Calculated properties

Formula	Space group	Method	Incompressibility [GPa]
Ca3CdRu2Zn6	R3m, #160	GGA-PBEsol	86
B2Al2P3As	P3m1, #156	PET-OMat-S (machine-learned potential)	100
InGaAlSb3	Cc, #9	MACE-MPA-0 (machine-learned potential)	47
Zr4AuCu	Cmmm, #65	MACE-MPA-0 (machine-learned potential)	118
La4Al4SeS	C2/m, #12	HISS	70
Pt2NiAl	P4/mmm	MACE-MPA-0 (machine-learned potential)	211
CaLaIrIn	Amm2, #38	GGA-PBEsol	59
ScInAl2N4	R3m	GAM	194
Zr2TiPt3GeSi2	Imm2, #44	PET-OMat-S (machine-learned potential)	153
Bi2O2ClI	P4mm, #99	GGA-PBEsol	33
Li2InCl3	Immm, #71	PET-MAD-S 1.6 (machine-learned potential)	27
AgNi2Co3	P4/mmm, #123	GGA-PBEsol	201
ZnAl2Se3S	Cm, #8	GGA-PBEsol	50
Y2HfTiN2O4	C2	MACE-MPA-0 (machine-learned potential)	184
TiIn6	Fm-3m, #225	MACE-MPA-0 (machine-learned potential)	49
Ta2NbC2Si	I4mm	PET-MAD-S 1.6 (machine-learned potential)	209